## ZnSnP2O7 [P-1]
HSE06 hybrid DFT results
computed energy gap: 4.27 eV

## CuMgO2 [I41/amd]
HSE06 hybrid DFT results
computed energy gap: 3.05 eV

## monoclinic PdSO$_4$ (palladium sulfate) [C2/c]
GW (G0W0 from r2SCAN) results
computed energy gap: 3.41 eV

## tetragonal K$_2$LiOCl [P4/mmm]
HSE06 hybrid DFT results
computed energy gap: 3.67 eV

## monoclinic K$_3$Ca$_2$PaSe$_6$ [C2/m]
HSE06 hybrid DFT results
computed energy gap: 3.08 eV

## Pd3PtAg3 [R-3]
r2SCAN meta-GGA results
computed energy gap: 0.00 eV

## orthorhombic CoPd$_2$Se$_4$ [Imma]
HSE06 hybrid DFT results
computed energy gap: 0.00 eV

## rhombohedral Pb$_2$O$_3$ (lead sesquioxide) [R$\bar{3}$c]
r2SCAN meta-GGA results
computed energy gap: 0.83 eV

## orthorhombic HgNiF$_2$ [Fdd2]
r2SCAN+U results
computed energy gap: 1.15 eV

## monoclinic Ac2Rb3Se6U [C2/m]
r2SCAN+rVV10 results
computed energy gap: 0.49 eV

## orthorhombic Li$_5$SbS$_3$I$_2$ [Pnnm]
HSE06 hybrid DFT results
computed energy gap: 3.41 eV

## monoclinic Cs$_3$Nd$_2$HoTe$_6$ [C2/m]
HSE06 hybrid DFT results
remark: 4f levels left out
computed energy gap: 1.88 eV

## CoSnSb [F-43m]
HSE06 hybrid DFT results
computed energy gap: 0.00 eV

## monoclinic LiGdW$_2$O$_8$ (lithium gadolinium tungstate) [P2/c]
r2SCAN meta-GGA results
computed energy gap: 4.05 eV

## Zn3In2O6 [P21/m]
r2SCAN meta-GGA results
computed energy gap: 1.21 eV
observed: Zn3In2O6 (lamellar, wurtzite-type ZnO slabs interspersed with InO3 lamella, R-3m): band gap = 2.6 eV

## monoclinic Li$_3$TbHo$_2$Se$_6$ [C2/m]
r2SCAN meta-GGA results
remark: 4f levels left out
computed energy gap: 1.97 eV

## TlRu2(P2O7)2 [P-1]
HSE06 hybrid DFT results
computed energy gap: 1.05 eV

## rhombohedral CsNpTeSe [R3m]
r2SCAN+rVV10 results
computed energy gap: 0.94 eV

## orthorhombic AgKO4P [Pna21]
HSE06 hybrid DFT results
computed energy gap: 1.71 eV

## orthorhombic Y(SeH)Se [Pmn2$_1$]
HSE06 hybrid DFT results
computed energy gap: 2.43 eV

## trigonal LaPtSb [P3m1]
r2SCAN+rVV10 results
computed energy gap: 0.00 eV

## olivine-type sodium lutetium germanate
HSE06 hybrid DFT results
computed energy gap: 5.51 eV

## rhombohedral K$_4$Nd$_3$TbSe$_8$ [R$\bar{3}$m]
HSE06 hybrid DFT results
remark: 4f levels left out
computed energy gap: 2.61 eV

## triclinic Ni$_7$PdPt$_3$ [P1]
HSE06 hybrid DFT results
computed energy gap: 0.00 eV

## monoclinic Ba$_4$IrAuI$_2$ [P2/m]
HSE06 hybrid DFT results
computed energy gap: 0.00 eV

## monoclinic Rb$_2$PaUSe$_4$ [P2/m]
HSE06 hybrid DFT results
computed energy gap: 0.00 eV

## orthorhombic rhodium hexafluoride
HSE06 hybrid DFT results
computed energy gap: 2.80 eV

## tetragonal Ca$_4$SbPO [I4mm]
GW (G0W0 from r2SCAN) results
computed energy gap: 2.48 eV

## tetragonal Li$_2$HgI$_4$ [I$\bar{4}$2m]
HSE06 hybrid DFT results
computed energy gap: 3.02 eV

## triclinic YAsSe$_4$ [P$\bar{1}$]
HSE06 hybrid DFT results
computed energy gap: 1.33 eV

## orthorhombic Na$_3$Ba$_2$YbBiSb$_2$ [Amm2]
HSE06 hybrid DFT results
computed energy gap: 1.24 eV

## orthorhombic RbNa$_2$BS$_3$ [Pmmn]
HSE06 hybrid DFT results
computed energy gap: 3.51 eV